First-principles data

According to transition-state theory on r²SCAN+rVV10, the etch step (*O)3SiCl + H2O(g) → (*O)2SiCl(OH) + *OH (H2O breaking the Si-O back bond) on (101) surface of α-cristobalite SiO2 with a single-silanol density of 4.9 nm⁻² (1.63 nm² supercell) (remark: this method missed its lab check on barriers; a higher saddle may lie on the way) has a log10 of the rate of crossing the barrier in s⁻¹ (from the gas at 1 Torr, per free site, 25 °C) of -15.0, a log10 of the rate of crossing the barrier in s⁻¹ (from the gas at 1 Torr, per free site, 250 °C) of -7.8, a log10 of the rate of crossing the barrier in s⁻¹ (from the gas at 1 Torr, per free site, 600 °C) of -3.7, a log10 of the rate constant of crossing the barrier in s⁻¹ (from the adsorbed state, 25 °C) of -15.0, a log10 of the rate constant of crossing the barrier in s⁻¹ (from the adsorbed state, 250 °C) of -3.4 and a log10 of the rate constant of crossing the barrier in s⁻¹ (from the adsorbed state, 600 °C) of 2.7.
According to r²SCAN-D4//ωB97X-D3(BJ), the gas-phase dissociative electron attachment e⁻ + AlMe2(StBu) → AlMe2⁻ + StBu (remark: not checked against measurements) has a thermochemical threshold energy at 0 K of 3.10 eV.
According to r²SCAN+rVV10, the perovskite polymorph of CaTiO3 (space group Pnma, zero stress, pseudocubic axes with a ≤ b ≤ c) (remark: not checked against measurements; from finite fields, so perhaps 2-3% low) has an optical permittivity along a of 5.57, an optical permittivity along b of 5.61 and an optical permittivity along c of 5.61.
According to r²SCAN+rVV10//rev-vdW-DF2, the reaction dmbd* + O* → CH3C(CH)C(CH2)CH3* + OH* on Ru(10-11) (dmbd: 2,3-dimethylbutadiene) (remark: not checked against measurements) has a reaction energy (each species adsorbed separately) of 0.05 eV.
According to ωB97M-V//ωB97X-D3(BJ), gaseous IrOBr4 (name: tetrabromooxoiridium) has a change in the anion's energy on relaxing from the neutral's geometry of -0.67 eV.
At the DFT (PBEsol) level, Ru substituting for Sc at the Σ5 (310)[001] symmetric tilt grain boundary in L12 Al3Sc (one solute atom per 1.06 nm²) (remark: not checked against measurements; the solute relaxes over 1 Å off that site) shows a segregation energy from a substitutional site in bulk Al3Sc (negative if bound) (most stable site) of -0.97 eV.
At the ωB97M-V//PBE0-D3(BJ) level, the gas-phase reaction Sn(iPr)(NMe2)3 + NH3 → Sn(iPr)(NH2)(NMe2)2 + HNMe2 (remark: not checked against measurements; the barrier from the reactants' complex may be much higher) shows an activation enthalpy at 298 K (one step, from separated reactants) of 48.0 kJ/mol, a Gibbs energy of activation at 298 K and 1 bar (one step, from separated reactants) of 97 kJ/mol, a Gibbs energy of activation at 500 K and 1 bar (one step, from separated reactants) of 128 kJ/mol and a Gibbs energy of activation at 700 K and 1 bar (one step, from separated reactants) of 158 kJ/mol.
According to RPBE ΔSCF on r²SCAN+rVV10 geometries, a C atom (bonded to H and 2 C) of intact adsorbed acetylacetone (enol) on bare TiN(100) (coverage 0.86 per nm²) (remark: not checked against measurements) has a core-level C 1s binding-energy shift (relative to C bonded to H and 2 C in gaseous Hacac, after adding the adsorbate-free surface's work function) of -2.97 eV.
According to B2GP-PLYP-D3(BJ)//ωB97X-D3(BJ), the gas-phase dissociative electron attachment e⁻ + ZnMe(NC4H8) → ZnMe + NC4H8⁻ (ligand: pyrrolidino) (remark: not checked against measurements) has a thermochemical threshold energy at 0 K of 2.43 eV.
According to harmonic transition-state theory on RPBE//rev-vdW-DF2, the reaction NH3* + Cl* → NH2* + HCl* on Si-terminated PtSi(011) (axes b < a < c) has a log10 of the forward rate constant in s⁻¹ (200 °C, per site at unit coverages) of 2.0, a log10 of the forward rate constant in s⁻¹ (300 °C, per site at unit coverages) of 4.2, a log10 of the forward rate constant in s⁻¹ (400 °C, per site at unit coverages) of 5.8 and a log10 of the backward rate constant in s⁻¹ (300 °C, per site at unit coverages) of 12.4.
According to RPA+rSE@PBEsol//r²SCAN+rVV10, HCl on the fully Si–OH terminated 4H-SiC(0001) surface (adsorbed as the whole molecule, 1.02 per square nanometre) (remark: not checked against measurements; an idealized termination) has an adsorption energy (negative if bound) of -0.26 eV.
According to r²SCAN on r²SCAN+rVV10 geometries, a surface Si atom (bonded to 3 Si, and to Al of the adsorbate; 0.2 Å below the adsorbate-free surface's top heavy atom) beside reacted AlMe2(OiPr) (split into C4H10AlO (on Si) and CH3 (on Si)) on clean Si(100)-p(2×2) with buckled dimers (adsorption density 0.85 nm⁻²) (remark: other products may be lower) has a Bader charge of Si (ground state) of -0.63 e and a Bader charge of Si (with the core hole, counting its charge) of -1.55 e.
According to HSE06-D3//r²SCAN+rVV10, NH2 adsorbed at a hydroxylated wurtzite ZnO(0001) surface bearing 5.6 OH in bridging sites per nm² (adsorbed as the whole molecule, 0.92 per square nanometre) (remark: not checked against measurements; the gap nearly closes, so it's sensitive to the cell and method; the slab has an unscreened polarization field) has an adsorption energy (negative if bound) of -0.24 eV.
At the DD-RSH-CAM level, Mo on Hf's site in monoclinic HfO2 (P21/c) shows a distance from the Mo atom to its nearest neighbour, O (charge +2) of 1.81 Å, a displacement of the Mo atom from the lattice site (charge +2) of 0.06 Å, a distance from the Mo atom to its nearest neighbour, O (charge +1) of 1.87 Å, a displacement of the Mo atom from the lattice site (charge +1) of 0.07 Å, a distance from the Mo atom to its nearest neighbour, O (charge 0) of 2.00 Å and a displacement of the Mo atom from the lattice site (charge 0) of 0.05 Å.
According to HSE06 ΔSCF on r²SCAN geometries, a Re substitutional on Ga in indium gallium zinc oxide (P2/m) (Ga and Zn ordered in rows, charge +4, atom: In with 6 O at 2.12 to 2.53 Å, 3.8 Å from the defect) (remark: such values missed their lab check, which had only other elements) has a core-level In 3d binding-energy shift (relative to the same site in the perfect crystal) of 1.31 eV and a core-level In 3d binding-energy shift (relative to the mean over In's sites in the perfect crystal) of 1.28 eV.
At the rev-vdW-DF2 level, AlH3(N(CH3)3) adsorbed on Al-terminated θ-CuAl2(001) precovered with 1.1 acac per nm² (1.83 nm² cell, acac: acetylacetonate) shows a shortest bond from adsorbate Al to surface Cu of 2.57 Å, a shortest bond from adsorbate Al to surface Al of 2.69 Å, a shortest bond from adsorbate H to surface Al of 1.74 Å, a Al-N bond length within the adsorbate of 2.11 Å, a C-N bond length within the adsorbate of 1.48 Å and a longest Al-H bond length within the adsorbate of 1.79 Å.